Computed values

crystal; symmetry; system; functional; result
CdSnO3; R32; +1.5% biaxial strain in the (0001) plane; PBEsol; "strain energy 5.168 meV atom⁻¹; mean biaxial stress (tension positive) 4.267 GPa"
HfAl2CaO6; R32; -; PBE; V/N 10 Å³/atom
In6As; R-3m; -; HSE06; computed VBM–CBM gap 0.0 eV
CSi2; P-3m1; -; PET-MAD-S 1.6 (machine-learned potential); "arithmetic mean of the Voigt and Reuss shear moduli 71.85 GPa; modulus of elasticity (Hill average) 182.6 GPa; C11 210.6 GPa; C12 37.69 GPa; C13 110.8 GPa; C33 335.5 GPa"
SnI2; -; sheet, on the lattice of GeI2; LDA; hole conductivity effective mass (directional harmonic mean) 0.693 m₀
Ti2S3Se; P3m1; -; PBE+D3(BJ); V/N 19 Å³/atom
Cd3InAlO6; R3m; on the lattice of Zn3InAlO6; PBEsol; "avg. NN distance r_NN 1.937 angstrom; ⟨d_NN⟩ (Cd site, 4-fold coordination) 2.034 angstrom"
FeCoPd; I4mm; -; LAK; net magnetic moment μ 1.8 Bohr magnetons per atom